Calculated properties

formula	symmetry	functional	result
tetragonal YSbS	P4/nmm	r²SCAN	yttrium electric field gradient (Vzz) -2.91 ×10²¹ V/m²; EFG asymmetry parameter η at the Y site 0.00; antimony electric field gradient (Vzz) -36.3 ×10²¹ V/m²; EFG asymmetry parameter η at the Sb site 0.00; magnitude of the Sb quadrupole coupling constant 476 MHz; position of the highest-frequency peak in the antimony NQR spectrum 143 MHz
orthorhombic EuCu₄Ga	Cmmm	r²SCAN	mean Bader charge on europium atoms 1.32 e; mean Bader charge on copper atoms -0.30 e; mean Bader charge on gallium atoms -0.14 e
La2Pd3CuP4	P-4m2	r²SCAN	PDOS(EF) of lanthanum 5d orbitals per eV per atom of La 0.25; PDOS(EF) of lanthanum 4f orbitals per eV per atom of La 0.081; PDOS(EF) of palladium 4d orbitals per eV per atom of Pd 0.21; PDOS(EF) of copper 3d orbitals per eV per atom of Cu 0.11; PDOS(EF) of phosphorus 3p orbitals per eV per atom of P 0.26
Cs2MnP2O7	Pnma	r²SCAN+U	mean Bader charge on cesium atoms 0.90 e; mean Bader charge on manganese atoms 1.59 e; mean Bader charge on phosphorus atoms 3.85 e; mean Bader charge on oxygen atoms -1.59 e